First-principles data

monoclinic Cu₈Ge₄Mg₄SeTe₁₅ [Cm], (210) surface | DFT-r2SCAN (remark: may be polar) | γ_surf: 0.40 J/m²
orthorhombic InLaZn₃ [Cmme] | r2SCAN+rVV10 | particle elongation (Gibbs–Wulff construction): 1.12 | flatness of the equilibrium crystal shape: 1.02 | Wulff area fraction of the main facet family: 28 % | Wulff-shape surface energy Σγ_hkl A_hkl/ΣA_hkl: 1.231 J/m² | ΔE_f (5 nm particle): -0.241 eV/atom | sphericity Ψ of the equilibrium particle shape: 0.94
orthorhombic thallic phosphate (TlPO₄) [Cmcm] | r2SCAN+rVV10 | formation energy from the elements: -1.81 eV/atom
triclinic O₄₈ReSc₇W₁₂ [P1] | DFT-r2SCAN | atomic volume: 18.3 Å³ per atom
L12 MnNi₃, (111) surface | RPBE | hydrogen adsorption energy calculated with the RPBE functional: -0.49 eV | RPBE E_ad(OH): -0.13 eV | difference in adsorption energy (H minus OH) calculated with the RPBE functional: -0.37 eV
hexagonal Mg₂O₈V₃ [P6₃mc] | DFT-HSE06 | calculated minimum direct band gap: 2.41 eV | mass density: 4.01 g/cc | decomposition energy ΔE_d (compound minus competing phases): 79 meV per atom
pyrochlore yttrium digermanate | DFT-HSE06 | calculated minimum direct band gap: 5.31 eV
NiSi64 [R-3m] | DFT-r2SCAN | calculated band gap: 0.53 eV
tetragonal Cu₃N₅Sr₆ [P4₂mc], sulfur interstitial (Sᵢ) | DFT-r2SCAN | partial atomic volume of a single added S atom: 47.3 Å^3 | net spin moment change of the simulation cell after inserting one sulfur atom: 2 μB
Zn2OSe [I-42d] | the study of doping limits (r2SCAN, against HSE06's band edges) | E_CBM − E_pin for n-type doping: -1.04 eV | p-type pinning level E_pin − E_VBM: 0.03 eV
Mg2Ga2Se5 [P-3m1], neutral Ga vacancy, Ga-rich | r2SCAN+rVV10 | formation enthalpy: 3.55 eV
orthorhombic anhydrous zinc sulfate (ZnSO₄) [Pnma] | DFT-r2SCAN | mass density: 3.91 g/cc | decomposition energy ΔE_d (compound minus competing phases): -50 meV per atom | cohesion energy: 4.20 eV/atom [experimental value: density 3.883 g/cm³ (zinkosite, 298 K), cohesive energy 2389 kJ/mol, or 4.1267 eV per atom (enthalpy of atomisation at 298.15 K)]
tetragonal In₉SnTe₆ [I4/m] | r2SCAN+rVV10, for its lowest face | surface energy: 0.35 J/m² | workfunction ϕ: 4.43 eV
orthorhombic strontium gallium sulfide (SrGa₂S₄) [Cccm] | DFT-HSE06 | calculated band gap: 3.86 eV [experimental value: SrGa2S4 (orthorhombic, Fddd): band gap 4.4 eV]
tetragonal Co₈Ga [I4/mmm], oxygen interstitial (Oᵢ) | DFT-r2SCAN | binding energy for single-O insertion: 0.21 eV | partial atomic volume of a single added O atom: 11.3 Å^3 | net spin moment change of the simulation cell after inserting one oxygen atom: 0.80 μB
CuAu-type NiPt, (101) surface | DFT-r2SCAN | H adsorption energy (r2SCAN): -0.43 eV | ΔE_OOH* (r2SCAN): 3.215 eV | ΔE(H*) − ΔE(OOH*) computed with r2SCAN: -3.65 eV